Within r2SCAN, V7Mo in R-3m is found to have a maximum local moment m_max of 0.72 μB, a μ_0M_s of 0.00 T, a magnitude of the spin polarization at the Fermi level of 0.00 % and a ferromagnetic stabilization energy relative to the lowest competing magnetic order of -9 meV per magnetic atom.
Within r²SCAN+rVV10, monoclinic In31 S32 Te16 W1 in Cm (remark: the magnetic order is undecided) is found to have a maximum local moment m_max of 1.44 μB, a μ_0M_s of 0.01 T and a ferromagnetic stabilization energy relative to the lowest competing magnetic order of 0.0 meV per magnetic atom.